DFT results

Q: What does r2SCAN-D4//ωB97X-D3(BJ) give for the gas-phase DEA reaction SnCl2Br + e⁻ → SnCl2⁻ + Br (remark: not checked against measurements)?
A: The thermodynamic energy threshold E_thr at 0 K is -0.11 eV.

Q: What does PBE0-D3(BJ)//ωB97X-D3(BJ) give for the gas-phase dissociative ionization e⁻ + ZrF4(py) → ZrF4 + pyridine⁺ + 2 e⁻ (py: pyridine) (remark: not checked against measurements)?
A: The thermodynamic energy threshold E_thr at 0 K is 9.96 eV.

Q: What does PBE0-D3(BJ)//ωB97X-D3(BJ) give for the gas-phase dissociative ionization e⁻ + BiMe2 → BiMe⁺ + CH3 + 2 e⁻ (remark: not checked against measurements)?
A: The thermodynamic energy threshold E_thr at 0 K is 9.27 eV.

Q: What does CCSD(T)//ωB97X-D3(BJ) give for the gas-phase dissociative electron attachment e⁻ + EtOH → CH3CHOH + H⁻ (parent molecule: ethanol) (remark: not checked against measurements)?
A: The thermodynamic energy threshold E_thr at 0 K is 3.30 eV.

Q: What does r2SCAN-D4//ωB97X-D3(BJ) give for the gas-phase dissociative ionization e⁻ + Hf(NMe2)(OH) → Hf(OH) + NMe2⁺ + 2 e⁻ (remark: not checked against measurements; a ground state's spin is unsure; the ion is taken intact, though it has a lower isomer)?
A: The thermodynamic energy threshold E_thr at 0 K is 12.24 eV.

Task: estimate the r2SCAN-D4//ωB97X-D3(BJ) result for the gas-phase dissociative electron attachment e⁻ + SiMe(NH2)3 → Si(NH2)3 + CH3⁻ (remark: not checked against measurements).
Answer: thermodynamic energy threshold E_thr at 0 K 3.80 eV

Q: What does B2GP-PLYP-D3(BJ)//ωB97X-D3(BJ) give for the gas-phase dissociative ionization e⁻ + Mo(PF3)2 → Mo(PF3)⁺ + PF3 + 2 e⁻ (remark: not checked against measurements; a ground state's spin is unsure)?
A: The thermodynamic energy threshold E_thr at 0 K is 7.99 eV.

Task: estimate the B2GP-PLYP-D3(BJ)//ωB97X-D3(BJ) result for the gas-phase dissociative electron attachment e⁻ + NiF(OH) → NiF + OH⁻ (remark: not checked against measurements).
Answer: thermodynamic energy threshold E_thr at 0 K 1.95 eV